CsAg2AuTe2 (space group C2/m, No. 12) / r2SCAN+rVV10 / principal component of the electric field gradient at the cesium site -3.85 ×10²¹ V/m² / ηQ(Cs) 0.03 / abs(CQ) for Cs 0.319 MHz / highest nuclear quadrupole resonance frequency of cesium 0.068 MHz